Computed values

Within DFT-LDA, anatase TiO2 with 1 Bi for Ti and 1 Ta for Ti in 8 formula units (lowest arrangement found, stress-free, space group P1, the ideal anatase cell's axes a ≤ b, single domain at 0 K and fixed strain) (remark: the same calculation in r2SCAN+rVV10 missed its lab check; the cell is polar, so this may be a frozen ferroelectric's response) is found to have a mean static permittivity of 64.5, a static permittivity along a of 45.1, a static permittivity along b of 121 and a static permittivity along c of 27.3.
tetragonal (P42/nmc) HfO2 with Gd on 3.12% of the cation sites and Ta on 3.12% of the cation sites (stress-free, one quasi-random Hf30GdTaO64 cell) was studied in DFT-LDA (remark: the same calculation in r2SCAN+rVV10 missed its lab check; the cell is held, and may deform if free; linear only in small fields), where its mean static permittivity (at fixed strain) equals 62.1, its lowest principal static permittivity (at fixed strain) equals 19.3, its middle principal static permittivity (at fixed strain) equals 78.1 and its highest principal static permittivity (at fixed strain) equals 88.9.
Ca-doped monoclinic HfO2 (P21/c) with Ca on 9.38% of cation sites and charge-compensating vacancies on 4.69% of O sites (zero pressure, one Hf29Ca3O61 SQS) was studied in r²SCAN, where its mean static permittivity (at fixed strain) equals 16.9, its lowest principal static permittivity (at fixed strain) equals 15.0, its middle principal static permittivity (at fixed strain) equals 17.5 and its highest principal static permittivity (at fixed strain) equals 18.4.
Within DFT-LDA, polar orthorhombic (Pca21) ZrO2 with Sr on 3.12% of the cation sites and compensating vacancies on 1.56% of the O sites ((111) film at +2% biaxial strain, one quasi-random Zr31SrO63 cell) (remark: not checked against measurements) is found to have a mean static permittivity (at fixed strain) of 27.5, a static permittivity normal to the film (at fixed strain) of 27.2, a mean optical permittivity of 5.42, a static permittivity along the long axis a (at fixed strain) of 22.9, a static permittivity along b (at fixed strain) of 28.9 and a static permittivity along the polar axis c (at fixed strain) of 30.7.
Within DFT-LDA, an anatase TiO2 supercell of 16 formula units with 2 Ga and 1 W substituting for Ti (most stable of the configurations tested, unstressed P-4m2 structure, axes as in ideal anatase with a ≤ b, single-domain constant-strain values at 0 K) (remark: the same calculation in r2SCAN+rVV10 missed its lab check) is found to have a mean static permittivity of 36.4, a static permittivity along a of 43.0, a static permittivity along b of 43.0 and a static permittivity along c of 23.2.
monoclinic (P21/c) HfO2 with Al on 12.5% of the cation sites and Nb on 12.5% of the cation sites (stress-free, one quasi-random Hf24Al4Nb4O64 cell) was studied in GGA-PBEsol, where its mean static permittivity (at fixed strain) equals 20.1, its lowest principal static permittivity (at fixed strain) equals 16.6, its middle principal static permittivity (at fixed strain) equals 20.9 and its highest principal static permittivity (at fixed strain) equals 22.8.
Zn-doped monoclinic ZrO2 (P21/c) with Zn on 6.25% of cation sites and charge-compensating vacancies on 3.12% of O sites (zero pressure, one Zr30Zn2O62 SQS) was studied in r2SCAN+rVV10, where its mean static permittivity (at fixed strain) equals 19.2, its lowest principal static permittivity (at fixed strain) equals 16.1, its middle principal static permittivity (at fixed strain) equals 20.1 and its highest principal static permittivity (at fixed strain) equals 21.3.
Within GGA-PBEsol, Al-doped polar orthorhombic HfO2 (Pca2₁) with Al on 12.5% of cation sites and charge-compensating vacancies on 3.12% of O sites ((111) thin film under 0% biaxial strain, one quasirandom Hf28Al4O62 supercell) (remark: not checked against measurements; a more distorted form of the stress-free polar phase is lower) is found to have a mean static permittivity (at fixed strain) of 24.3, a static permittivity normal to the film (at fixed strain) of 27.4, a mean optical permittivity of 4.88, a static permittivity along the long axis a (at fixed strain) of 19.6, a static permittivity along b (at fixed strain) of 25.1 and a static permittivity along the polar axis c (at fixed strain) of 28.2.
Within DFT-LDA, ZrO2 in space group Pca2₁ (No. 29) ((101) growth plane, +1% biaxial strain) (remark: not checked against measurements) is found to have a mean static permittivity (at fixed strain) of 25.5, a static permittivity normal to the film (at fixed strain) of 23.8, a mean optical permittivity of 5.50, a static permittivity along the long axis a (at fixed strain) of 21.7, a static permittivity along b (at fixed strain) of 28.5 and a static permittivity along the polar axis c (at fixed strain) of 26.4.
Y-doped monoclinic ZrO2 (P21/c) with Y on 6.25% of cation sites and charge-compensating vacancies on 1.56% of O sites (epitaxially strained to the (001) plane of the polar phase at +1% biaxial strain, in its own lowest-energy orientation, single Zr30Y2O63 SQS) was studied in r2SCAN+rVV10 (remark: not checked against measurements), where its mean static permittivity (at fixed strain) equals 20.0, its static permittivity normal to the film (at fixed strain, with its long axis along the film's normal and its twofold axis in the film's plane) equals 16.8, its mean optical permittivity equals 4.81, its lowest principal static permittivity (at fixed strain) equals 16.5, its middle principal static permittivity (at fixed strain) equals 21.4 and its highest principal static permittivity (at fixed strain) equals 22.0.
anatase TiO2:In,H (1 In replacing Ti, 1 interstitial H, 8-formula-unit cell) (most stable configuration found, fully relaxed cell, monoclinic Cm, parent anatase axes with a ≤ b, monodomain, constant strain, T = 0 K) was studied in GGA-PBEsol (remark: the same calculation in r2SCAN+rVV10 missed its lab check), where its mean static permittivity equals 58.3, its static permittivity along a equals 80.4, its static permittivity along b equals 67.7 and its static permittivity along c equals 26.9.
Within DFT-LDA, Ti-site-substituted CaTiO3 in the perovskite structure (1 Ge per 8 f.u.) (SG P-1, relaxed to stress = 0, apc ≤ bpc ≤ cpc, 1 domain, 0 K, const. strain) (remark: the same calculation in r2SCAN+rVV10 missed its lab check; functionals disagree over twofold along one direction; r2SCAN+rVV10 overestimates undoped CaTiO3's permittivity) is found to have a mean static permittivity of 118, a static permittivity along a of 102, a static permittivity along b of 125 and a static permittivity along c of 128.
perovskite CaTiO3 ((001) film at +3% biaxial strain, space group Pmn21, pseudocubic axes a ≤ b, single domain at 0 K and fixed strain) was studied in GGA-PBEsol (remark: the same calculation in r2SCAN+rVV10 missed its lab check; the cell is polar, so this may be a frozen ferroelectric's response; r2SCAN+rVV10 overestimates undoped CaTiO3's permittivity), where its mean static permittivity equals 48.0, its static permittivity normal to the film equals 58.9, its static permittivity along a equals 42.6, its static permittivity along b equals 42.6 and its static permittivity along c equals 58.9.
Within r²SCAN, In-doped polar orthorhombic HfO2 (Pca2₁) with In on 6.25% of cation sites and charge-compensating vacancies on 1.56% of O sites ((111) thin film under +2% biaxial strain, one quasirandom Hf30In2O63 supercell) (remark: not checked against measurements) is found to have a mean static permittivity (at fixed strain) of 24.2, a static permittivity normal to the film (at fixed strain) of 22.0, a mean optical permittivity of 4.66, a static permittivity along the long axis a (at fixed strain) of 20.1, a static permittivity along b (at fixed strain) of 26.1 and a static permittivity along the polar axis c (at fixed strain) of 26.4.
Ba-doped polar orthorhombic ZrO2 (Pca2₁) with Ba on 3.12% of cation sites and charge-compensating vacancies on 1.56% of O sites ((001) thin film under -2% biaxial strain, one quasirandom Zr31BaO63 supercell) was studied in r²SCAN (remark: not checked against measurements), where its mean static permittivity (at fixed strain) equals 24.3, its static permittivity normal to the film (at fixed strain) equals 27.5, its mean optical permittivity equals 5.02, its static permittivity along the long axis a (at fixed strain) equals 20.9, its static permittivity along b (at fixed strain) equals 24.4 and its static permittivity along the polar axis c (at fixed strain) equals 27.5.
Within r2SCAN+rVV10 with PBEsol's Born charges and ε∞, perovskite-structured CaTiO3 ((001) film clamped to the lattice of SrRuO3, space group Pmn21, pseudocubic axes a ≤ b, single domain at 0 K and fixed strain) (remark: this method missed its lab check; the cell is polar, so this may be a frozen ferroelectric's response; r2SCAN+rVV10 overestimates undoped CaTiO3's permittivity) is found to have a mean static permittivity of 54.9, a static permittivity normal to the film of 63.0, a static permittivity along a of 50.9, a static permittivity along b of 50.9 and a static permittivity along c of 63.0.
Within DFT-LDA, tetragonal (P42/nmc) ZrO2 co-doped with 3.12 at.% Mg and 3.12 at.% W (cation basis) (zero pressure, one Zr30MgWO64 SQS) (remark: the same calculation in r2SCAN+rVV10 missed its lab check) is found to have a mean static permittivity (at fixed strain) of 45.2, a lowest principal static permittivity (at fixed strain) of 22.7, a middle principal static permittivity (at fixed strain) of 53.1 and a highest principal static permittivity (at fixed strain) of 59.7.
polar orthorhombic (Pca21) Hf0.5Zr0.5O2 with N on 3.12% of the anion sites and compensating vacancies on 1.56% of the O sites (zero pressure, one Hf16Zr16O61N2 SQS) was studied in GGA-PBEsol, where its mean static permittivity (at fixed strain) equals 24.0, its static permittivity along the long axis a (at fixed strain) equals 21.3, its static permittivity along b (at fixed strain) equals 25.7 and its static permittivity along the polar axis c (at fixed strain) equals 25.0.
Gd-doped, O-deficient tetragonal ZrO2 (P42/nmc) with Gd on 6.25% of cation sites and compensating vacancies on 1.56% of O sites (epitaxially strained to the (001) plane of the polar phase at 0% biaxial strain, in its own lowest-energy orientation, single Zr30Gd2O63 SQS) was studied in r2SCAN+rVV10 (remark: this method missed its lab check), where its mean static permittivity (at fixed strain) equals 47.0, its static permittivity normal to the film (at fixed strain, with its fourfold axis in the film's plane) equals 61.3, its lowest principal static permittivity (at fixed strain) equals 20.3, its middle principal static permittivity (at fixed strain) equals 54.1 and its highest principal static permittivity (at fixed strain) equals 66.5.
Hf0.5Zr0.5O2 in the polar orthorhombic phase (space group Pca2_1, No. 29) with uncompensated V_O on 3.12% of O sites (zero pressure, one Hf16Zr16O62 SQS) was studied in HSE (remark: not checked against measurements), where its mean static permittivity (at fixed strain) equals 22.6, its mean optical permittivity equals 4.89, its static permittivity along the long axis a (at fixed strain) equals 19.8, its static permittivity along b (at fixed strain) equals 24.3 and its static permittivity along the polar axis c (at fixed strain) equals 23.6.
Within r2SCAN+rVV10, undoped tetragonal Hf0.25Zr0.75O2 (P42/nmc) with charge-uncompensated vacancies on 1.56% of O sites (zero pressure, one Zr24Hf8O63 SQS) (remark: this method missed its lab check) is found to have a mean static permittivity (at fixed strain) of 53.7, a lowest principal static permittivity (at fixed strain) of 18.1, a middle principal static permittivity (at fixed strain) of 69.0 and a highest principal static permittivity (at fixed strain) of 74.0.
Mg:Hf0.5Zr0.5O2, tetragonal P42/nmc, 3.12% cation-site substitution with 1.56% compensating and 3.12% additional uncompensated O-site vacancies (zero pressure, one Zr16Hf15MgO61 SQS) was studied in r2SCAN+rVV10 (remark: this method missed its lab check; the tetragonal cell is distorted, and is tetragonal only on average; the cell is held, and may deform if free), where its mean static permittivity (at fixed strain) equals 33.6, its lowest principal static permittivity (at fixed strain) equals 20.5, its middle principal static permittivity (at fixed strain) equals 37.5 and its highest principal static permittivity (at fixed strain) equals 42.7.
Within DFT-LDA, polar orthorhombic (Pca21) ZrO2 with N on 3.12% of the anion sites and H on 3.12% of the anion sites (Zr32O60N2H2 cell at its equilibrium lattice parameters) is found to have a mean static permittivity (at fixed strain) of 24.4, a static permittivity along the long axis a (at fixed strain) of 21.3, a static permittivity along b (at fixed strain) of 25.6 and a static permittivity along the polar axis c (at fixed strain) of 26.4.
Within GGA-PBEsol, anatase TiO2 with 1 Ba for Ti and 2 F for O in 8 formula units (lowest arrangement found, stress-free, space group P-42m, the ideal anatase cell's axes a ≤ b, single domain at 0 K and fixed strain) (remark: the same calculation in r2SCAN+rVV10 missed its lab check) is found to have a mean static permittivity of 42.7, a static permittivity along a of 51.4, a static permittivity along b of 51.4 and a static permittivity along c of 25.3.